Mg6TiO8 in Fm-3m, vacancy on the O sublattice (VO), site multiplicity 24, Wyckoff letter e, coordinates 0.23 0 0
functional: HSE06
remark: further charges may be stable
(2+/+) defect level above the top of the valence band: 3.01 eV
(2+/+) defect level below the bottom of the conduction band: 2.46 eV
(+/0) defect level above the top of the valence band: 3.95 eV
(+/0) defect level below the bottom of the conduction band: 1.52 eV

Mg3Al2Si3O12 in Ia-3d, Mg vacancy
functional: r2SCAN with HSE06 band edges
remark: further charges may be stable
(2+/0) defect level above the top of the valence band: 0.34 eV
(2+/0) defect level below the bottom of the conduction band: 6.71 eV
(-/2-) defect level above the top of the valence band: 2.27 eV
(-/2-) defect level below the bottom of the conduction band: 4.78 eV